Formula & Space group & System & observed & Method & Remark & Result \\
\hline
silver magnesium aluminum sulfide AgMg$_2$AlS$_4$ & Pmn2$_1$, #31 & temperature: 300 & - & Boltzmann equation in r2SCAN+rVV10 & - & direction-averaged lattice thermal conductivity κ$_L$ at 300 K from dispersion-corrected r2SCAN 2.8 W/mK; lattice thermal conductivity along the least conductive direction at 300 K (BTE, r2SCAN) 2.63 W/mK; max-to-min anisotropy ratio of the phonon thermal conductivity at 300 K from r²SCAN BTE calculations 1.07; mean phonon Γ/ω at 300 K (r2SCAN BTE) 2.25 %; coherence fraction κ$_C$/(κ$_P$ + κ$_C$) at 300 K from r2SCAN BTE calculations 7.12 % \\
MgGa2Te4 & I-4 & temperature: 300 & - & Boltzmann equation in r2SCAN+rVV10 & - & direction-averaged lattice thermal conductivity κ$_L$ at 300 K from dispersion-corrected r2SCAN 4.14 W/mK; lattice thermal conductivity along the least conductive direction at 300 K (BTE, r2SCAN) 3.68 W/mK; max-to-min anisotropy ratio of the phonon thermal conductivity at 300 K from r²SCAN BTE calculations 1.37; mean phonon Γ/ω at 300 K (r2SCAN BTE) 0.90 %; coherence fraction κ$_C$/(κ$_P$ + κ$_C$) at 300 K from r2SCAN BTE calculations 1.00 % \\
europium cadmium iodide EuCd$_2$I$_6$ & P$\bar{3}$1m, #162 & temperature: 300 & - & Boltzmann equation in r2SCAN+rVV10 & without scattering by spins & direction-averaged lattice thermal conductivity κ$_L$ at 300 K from dispersion-corrected r2SCAN 0.63 W/mK; lattice thermal conductivity along the least conductive direction at 300 K (BTE, r2SCAN) 0.33 W/mK; max-to-min anisotropy ratio of the phonon thermal conductivity at 300 K from r²SCAN BTE calculations 2.39 \\
CuIn2AsTe2 & Cc & temperature: 300 & - & Boltzmann equation in r2SCAN+rVV10 & - & direction-averaged lattice thermal conductivity κ$_L$ at 300 K from dispersion-corrected r2SCAN 6.6 W/mK; lattice thermal conductivity along the least conductive direction at 300 K (BTE, r2SCAN) 6.04 W/mK; max-to-min anisotropy ratio of the phonon thermal conductivity at 300 K from r²SCAN BTE calculations 1.15; mean phonon Γ/ω at 300 K (r2SCAN BTE) 1.67 %; coherence fraction κ$_C$/(κ$_P$ + κ$_C$) at 300 K from r2SCAN BTE calculations 1.68 % \\
InSCl & Pmmn, #59 & temperature: 300 & - & Boltzmann equation in r2SCAN+rVV10 & - & direction-averaged lattice thermal conductivity κ$_L$ at 300 K from dispersion-corrected r2SCAN 4.97 W/mK; lattice thermal conductivity along the least conductive direction at 300 K (BTE, r2SCAN) 1.11 W/mK; max-to-min anisotropy ratio of the phonon thermal conductivity at 300 K from r²SCAN BTE calculations 7.88; mean phonon Γ/ω at 300 K (r2SCAN BTE) 3.00 %; coherence fraction κ$_C$/(κ$_P$ + κ$_C$) at 300 K from r2SCAN BTE calculations 2.00 % \\
mercury cadmium telluride HgCd$_4$Te$_5$ & I$\bar{4}$, #82 & temperature: 300 & - & Boltzmann equation in r2SCAN+rVV10 & - & direction-averaged lattice thermal conductivity κ$_L$ at 300 K from dispersion-corrected r2SCAN 1.39 W/mK; lattice thermal conductivity along the least conductive direction at 300 K (BTE, r2SCAN) 1.26 W/mK; max-to-min anisotropy ratio of the phonon thermal conductivity at 300 K from r²SCAN BTE calculations 1.17; mean phonon Γ/ω at 300 K (r2SCAN BTE) 4.02 %; coherence fraction κ$_C$/(κ$_P$ + κ$_C$) at 300 K from r2SCAN BTE calculations 8.01 % \\
magnesium mercury telluride MgHgTe$_2$ & I$\bar{4}$2d, #122 & temperature: 300 & - & Boltzmann equation in r2SCAN+rVV10 & - & direction-averaged lattice thermal conductivity κ$_L$ at 300 K from dispersion-corrected r2SCAN 0.70 W/mK; lattice thermal conductivity along the least conductive direction at 300 K (BTE, r2SCAN) 0.69 W/mK; max-to-min anisotropy ratio of the phonon thermal conductivity at 300 K from r²SCAN BTE calculations 1.04; mean phonon Γ/ω at 300 K (r2SCAN BTE) 4.97 %; coherence fraction κ$_C$/(κ$_P$ + κ$_C$) at 300 K from r2SCAN BTE calculations 12.38 % \\
zinc telluride (ZnTe) & F$\bar{4}$3m, #216 & temperature: 300 & thermal conductivity = 0.18 W/(cm K) (cubic, 300 K) & Boltzmann equation in r2SCAN+rVV10 & - & direction-averaged lattice thermal conductivity κ$_L$ at 300 K from dispersion-corrected r2SCAN 20.6 W/mK; lattice thermal conductivity along the least conductive direction at 300 K (BTE, r2SCAN) 20.56 W/mK; max-to-min anisotropy ratio of the phonon thermal conductivity at 300 K from r²SCAN BTE calculations 1.00; mean phonon Γ/ω at 300 K (r2SCAN BTE) 1.07 %; coherence fraction κ$_C$/(κ$_P$ + κ$_C$) at 300 K from r2SCAN BTE calculations 0.71 % \\